Simulation summary

B-doped orthorhombic Pbcn HfO$_{2}$ with 12.5% of cation sites doped and charge-compensating O vacancies on 3.12% of O sites, stress-free, Hf$_{28}$B$_{4}$O$_{62}$ SQS supercell, one configuration by r2SCAN+rVV10 => mean q$_{B}$(B) 2.43 e, mean q$_{B}$(Hf) 2.72 e, mean q$_{B}$(O) -1.39 e
P21/c ZrO$_{2}$ with 12.5% of the cations replaced by B, charge-balanced by O vacancies at 3.12% site concentration, stress-free, Zr$_{28}$B$_{4}$O$_{62}$ SQS supercell, one configuration by r2SCAN+rVV10 => mean q$_{B}$(B) 2.43 e, mean q$_{B}$(Zr) 2.68 e, mean q$_{B}$(O) -1.37 e
tetragonal (P42/nmc) Hf0.5Zr0.5O2 with B on 12.5% of the cation sites and compensating vacancies on 3.12% of the O sites, stress-free, one quasi-random Hf14Zr14B4O62 cell by r2SCAN+rVV10 (remark: the tetragonal cell is distorted, and is tetragonal only on average) => mean q$_{B}$(B) 2.42 e, mean q$_{B}$(Hf) 2.72 e, mean q$_{B}$(Zr) 2.68 e, mean q$_{B}$(O) -1.38 e
amorphous-phase Ti$_{38}$B$_{25}$N$_{37}$, nspin = 1 by r2SCAN meta-GGA (remark: a learned potential made the glass) => mean net atomic charge of B from Bader analysis 0.27 e, mean net atomic charge of N from Bader analysis -1.88 e, mean net atomic charge of Ti from Bader analysis 1.70 e